{"formula": "interstitial H in amorphous InGaZnO4 (cooled at 3 K/ps)", "case": "charge +1, as a hydroxyl whose O is bonded to Zn at 2.10 Å, In at 2.17 Å, In at 2.65 Å, with the next O 2.02 Å from H", "xc": "r²SCAN", "remark": "a learned potential made the glass; this method's wavenumbers just missed their lab check", "ν_O-H (harmonic) [cm^-1]": 3598, "d(O–H) [Å]": 0.974, "Bader charge on H [e]": 0.59}
{"formula": "(0001)-oriented Ru with a (2×2) superstructure of hcp-bound O (one O per four surface Ru atoms)", "case": "reaction RuO4 → RuO3* + O*, cell footprint 1.01 nm²", "xc": "r²SCAN+rVV10", "remark": "not checked against measurements", "energy change of reaction from isolated reactants to adsorbed products [eV]": -3.71}